DFT results

CoSr3C3P2N [Pm, No. 6] / SevenNet-l3i5 (machine-learned potential) / enthalpy of mixing ΔH_mix from the P63/m end members Sr3CoC3N3 and Sr3CoC3P3 2.731 meV/atom
CoSr3C3PN2 [Pm, No. 6] / SevenNet-l3i5 (machine-learned potential) (remark: doubtful: the cell and its end members may not have kept one structure) / enthalpy of mixing ΔH_mix from the P63/m end members Sr3CoC3N3 and Sr3CoC3P3 6.952 meV/atom